Simulation summary

1. C13H13ClCuN2O3 in No. 2: HSE06 computed energy gap 3.20 eV
2. KNa3Pa2S6 in No. 12: HSE06 computed energy gap 2.04 eV
3. C13H9ClFNO in No. 9: HSE06 computed energy gap 4.61 eV
4. Ni5GeSi in No. 123: HSE06 computed energy gap 0.00 eV